DFT results

crystal & symmetry & case & functional & result \\
\hline
IrTe5 & C2/m & - & r²SCAN & a 12.73 Å; unit-cell edge length b 4.081 Å; c lattice constant 7.734 Å; crystal density 7.964 g/cc; mean NN distance 2.739 Å; cell angle beta (conventional cell) 120.5 ° \\
rock-salt magnesium selenide & - & In incorporated on the Mg sublattice, site fraction 1/27 & r²SCAN & a 5.492 Å; ⟨d$_{NN}$⟩ (dopant site, 6-fold coordination) 2.820 Å; volume change per atom 1.026 % \\
orthorhombic Mg$_5$Si$_3$ & Fmmm, orthorhombic & Ge incorporated on the Si sublattice (5-fold site), site fraction 1/12 & r²SCAN & a 9.532 Å; unit-cell edge length b 9.561 Å; c lattice constant 13.60 Å; mean dopant–nearest-neighbour distance 2.409 Å; volume change per atom 0.247 % \\
TaWReS$_6$ & - & As incorporated on the S sublattice (next to 1 Re and 2 W) in a sheet, site fraction 1/30 & r²SCAN & a 3.221 Å; unit-cell edge length b 16.65 Å; vertical distance between the top and bottom atoms 3.341 Å; ⟨d$_{NN}$⟩ (dopant site, 3-fold coordination) 2.546 Å; relative change in area per atom 0.718 % \\